Computed values

Sc2Cu2In (space group P4/mbm) by DFT (r2SCAN) -> bulk modulus 94 GPa
orthorhombic Sc6Cu5Au (space group Cmmm) by DFT (r2SCAN) -> colour CIELAB (L*) 68, colour CIELAB (a*) 9, colour CIELAB (b*) 13, colour CIELAB (C*) 16
Pt8Zn2Ga (space group C2/m) by DFT (r2SCAN) -> colour CIELAB (L*) 84, colour CIELAB (a*) -1, colour CIELAB (b*) 4, colour CIELAB (C*) 4
orthorhombic YFe5B2 (space group Immm) by DFT (r2SCAN) -> net moment 1.33 μB/atom
triclinic Re2Te3Se (space group P-1) by r²SCAN+rVV10 -> energy of formation -0.21 eV/atom
hexagonal NaLa2(CO3)3F (space group P-6m2) by DFT (r2SCAN) -> quadrupole coupling size (La) 26.2 MHz, highest NQR line (La) 5.62 MHz, field gradient Vzz (F) 3.47 ×10²¹ V/m², field gradient's asymmetry (F) 0.00
tetragonal BaAgAuGe2 (space group I-4m2) by DFT (r2SCAN) -> states at Fermi level with spin-orbit coupling 0.35 per eV per atom
hexagonal BiTa7O19 (space group P6322) by DFT (r2SCAN) -> distance to the next valence band 0.00 eV
MgAu6Zn2 (space group P-3m1) by DFT (r2SCAN) -> reflectance (450 nm) 63 %, reflectance (550 nm) 75 %, reflectance (633 nm) 85 %, reflectance (650 nm) 86 %
C26H24CoF2N8O10 (space group P-1) by r²SCAN+rVV10 -> site moments (Co) 2.58 μB
monoclinic BaS4O13 (space group C2/c) by DFT (r2SCAN) -> electron mass (along b) 0.77 m_e, electron mass (at 30° from the normal to the bc plane) 0.80 m_e, electron mass (at 30° from c) 1.1 m_e
monoclinic CaV2(PO4)3 (space group C2) by hybrid DFT (HSE06) -> calculated least direct gap 1.76 eV
orthorhombic CaLaPH2 (space group Cmcm) by r²SCAN shifted to the HSE06 gap -> calculated onset above band gap 0.38 eV, onset of direct absorption at 10 per μm 2.21 eV, direct absorption at 589 nm 7.8 per μm, efficiency of an ideal solar cell 0.5 μm thick by direct absorption 25.3 %
hexagonal CePdCd (space group P-62m) by DFT (r2SCAN) -> energy of formation -0.66 eV/atom
ZrNbIr6 (space group P4/mmm) by DFT (r2SCAN) -> elastic constant (C11) 501 GPa, elastic constant (C12) 221 GPa, elastic constant (C13) 217 GPa, elastic constant (C33) 500 GPa, elastic constant (C44) 237 GPa, elastic constant (C66) 242 GPa
Mg2PdPt9 (space group P4/mmm) by DFT (r2SCAN) -> states at the Fermi level 0.82 per eV per atom
orthorhombic Y3HfP4 (space group Cmmm) by DFT (r2SCAN) -> resistivity times mean free path along worst axis 24.5 ×10⁻¹⁶ Ω m²
tetragonal In9GaBi2 (space group P4/mmm) by DFT (r2SCAN) -> reflectance (450 nm) 83 %, reflectance (550 nm) 82 %, reflectance (633 nm) 83 %, reflectance (650 nm) 84 %
monoclinic Y4RuPt (space group C2/c) by DFT (r2SCAN) -> reflectance (450 nm) 48 %, reflectance (550 nm) 47 %, reflectance (633 nm) 48 %, reflectance (650 nm) 49 %
orthorhombic RuCuAl (space group Cmmm) by DFT (r2SCAN) -> energy of formation -0.39 eV/atom
LaIrSi-type BaPtAs by r²SCAN+rVV10 -> states at the Fermi level 0.29 per eV per atom
monoclinic Ag2Zn3Al (space group C2/m) by DFT (r2SCAN) -> interband ε2 (3 eV) 9.1, interband ε2 (5 eV) 2.3
monoclinic Na2CaThSe4 (space group P2/m) by r²SCAN+rVV10 -> hole mass (at 13° from [101]) 0.89 m_e, hole mass (at 13° from [10−1]) 3.1 m_e, hole mass (along b) 3.2 m_e
rhombohedral PdGeF6 (space group R-3) by DFT (r2SCAN) -> largest spin moment within a sphere 1.47 μB